Simulation summary

Crystal  Space group  Case  Method  Remark  net magnetic moment of the simulation cell (spin only) [Bohr magnetons]  Largest atomic spin magnetic moment [Bohr magnetons]
orpiment (arsenic trisulfide)  -  point defect Sb_S (site 1 of 3), 1 of 24 replaced  optB86b-vdW  -  1  0.271
ZnWO4  P2/c  Si substituting for Zn, 1 in 4  WC  -  1.959  0.601
hexagonal perovskite Ba₅Nb₄O₁₅  -  point defect Zr_Nb (3-fold site), 1 of 4 replaced  PBEsol  -  1.001  0.239
Hg₅SSeTe₃  Cm  point defect V_Hg× (next to 4 Te), periodic cell with 30 atoms  PBEsol  doubtful  0.171  0.010